Computed values

We ran rev-vdW-DF2 on CH3N(C)CH2CCH adsorbed on Ni(111) and found that its shortest bond from adsorbate C to surface Ni is 1.84 Å, its longest C-N bond length within the adsorbate is 1.47 Å and its longest C-C bond length within the adsorbate is 1.52 Å.
We ran rev-vdW-DF2 on CH<sub>2</sub>CHNH<sub>2</sub> adsorbed on NiAl(110) exposing both Al and Ni atoms and found that its shortest bond from adsorbate C to surface Ni is 2.06 Å, its shortest bond from adsorbate N to surface Al is 2.07 Å, its longest C-H bond length within the adsorbate is 1.10 Å, its C-C bond length within the adsorbate is 1.42 Å, its C-N bond length within the adsorbate is 1.47 Å and its N-H bond length within the adsorbate is 1.03 Å.